## BaZr<sub>0.25</sub>Ti<sub>0.75</sub>O<sub>3</sub>/KTaO<sub>3</sub> heterostructure grown on KTaO<sub>3</sub>(001)
a dielectric-dependent hybrid + spin-orbit coupling results
hole barrier from the first layer into the second: 0.166 eV
computed first layer's gap: 3.459 eV
computed second layer's gap: 3.775 eV